| compound | case | method | remark | result |
|---|---|---|---|---|
| Si(SiH₃)₃-H + HO₂⁻ reaction (aqueous Si-H oxidation, cluster model of Si) | 2 extra explicit H2O, [etchant] = 1 M, multistep oxidation pathway | r2SCAN-D4/SMD//B3LYP-D4 | this method missed its lab check | activation free energy at 25 °C (largest rise from the reactants or any earlier minimum) 45.8 kJ/mol; log₁₀(k_TST/s⁻¹) per bond (25 °C, [etchant] = 1 M) 4.8 |
| HO₂⁻-mediated scission of Ta-N in TaO(OH)₂-NHTaO(OH)₂ (oxidised-surface cluster model of Ta nitride) in water, without breaking the O-O bond of HO₂⁻ | 1 M etchant, 3 more waters treated explicitly, bond from the metal to the incoming group forms first | ωB97M-V/SMD//B3LYP-D4 | this method missed its lab check; the metal has fewer neighbors than in many solids, so may react far more easily than its film; the metal may hold too few waters; ωB97M-V's barriers on metals are below measured ones; forms with a further bridge, which can be much lower, were left out | activation free energy at 25 °C (largest rise from the reactants or any earlier minimum) 64.7 kJ/mol; log₁₀(k_TST/s⁻¹) per bond (25 °C, [etchant] = 1 M) 1.5 |
| the aqueous cleavage of the Ti-O bond of Ti(OH)2F-OTi(OH)3 (a cluster model of TiO2) by HF with H3O⁺ | 3 further explicit waters, etchant at 1 mol/L, its parts already together, a path on which the metal first binds the new group | LC-ωPBE-D3(BJ)/SMD//B3LYP-D4 | this method missed its lab check; the metal has fewer neighbors than in many solids, so may react far more easily than its film; the metal may hold too few waters; ωB97M-V's barriers on metals are below measured ones; forms with a further bridge, which can be much lower, were left out | activation free energy at 25 °C (largest rise from the reactants or any earlier minimum) 46.1 kJ/mol; decadic logarithm of the Eyring–Polanyi rate per bond in s⁻¹ at 25 °C with the pre-formed etchant complex at 1 mol dm⁻³ 4.7 |
| H₃O⁺-promoted hydrolysis of the Si–N bond of the Si3N4 model cluster Si(NH₂)₃-NH₂ in water | no further explicit waters, etchant at 1 mol/L, an alternative to the lowest path found, associative path | ωB97M-V/SMD//B3LYP-D4 | this method missed its lab check; with so few waters the barrier may be far off; ωB97M-V's Si-N barriers are far below those from measured etch rates | activation free energy at 25 °C (largest rise from the reactants or any earlier minimum) 62.7 kJ/mol |
| H₃PO₄-mediated Sc–O bond scission in the Sc₂O₃ model cluster Sc(OH)F(H₂O)-OSc(OH)₂(H₂O) in water | alternative path (not the lowest found) with the incoming ligand adding to the metal first, 3 extra explicit waters, 1 M etchant | PBE0-D3(BJ)/SMD//B3LYP-D4 | this method missed its lab check; the metal has fewer neighbors than in many solids, so may react far more easily than its film; the metal may hold too few waters; ωB97M-V's barriers on metals are below measured ones; forms with a further bridge, which can be much lower, were left out | activation free energy at 25 °C (largest rise from the reactants or any earlier minimum) 44.7 kJ/mol |
| NH₄⁺-assisted cleavage by F⁻ of the Si–Ge bond in a SiH(OH)₂-GeH₃ cluster representing SiGe in water | 3 additional explicit water molecules, 1 M preassociated etchant, associative pathway | LC-ωPBE-D3(BJ)/SMD//B3LYP-D4 | this method missed its lab check; ωB97M-V's barriers for Ge and SiGe are far above those from measured etch rates | activation free energy at 25 °C (largest rise from the reactants or any earlier minimum) 52.7 kJ/mol; decadic logarithm of the Eyring–Polanyi rate per bond in s⁻¹ at 25 °C with the pre-formed etchant complex at 1 mol dm⁻³ 3.6 |
| aqueous oxidation of the Si-Si bond of SiH2(NH2)-SiH3 (a cluster model of silicon-rich nitride) by HO2⁻ | 3 extra explicit H2O, [etchant] = 1 M, multistep oxidation pathway | r2SCAN-D4/SMD//B3LYP-D4 | this method missed its lab check; probably overstates the barrier, as another protonated group would leave first | overall free-energy barrier ΔG‡ (25 °C, largest climb from the reactants or any earlier minimum, even an off-pathway one) 39.1 kJ/mol; log₁₀(k_TST/s⁻¹) per bond (25 °C, [etchant] = 1 M) 5.9 |
| aqueous-phase reaction of H₃PO₄, aided by H₃O⁺, with the silicon nitride model compound Si(NHSiH₃)₂(OH)-NHSiH₃ to break the Si–N bond | 3 additional explicit water molecules, 1 M preassociated etchant, associative pathway | ωB97M-V/C-PCM//B3LYP-D4 | this method missed its lab check; ωB97M-V's Si-N barriers are far below those from measured etch rates | activation free energy at 25 °C (largest rise from the reactants or any earlier minimum) 59.6 kJ/mol; decadic logarithm of the Eyring–Polanyi rate per bond in s⁻¹ at 25 °C with the pre-formed etchant complex at 1 mol dm⁻³ 2.3 |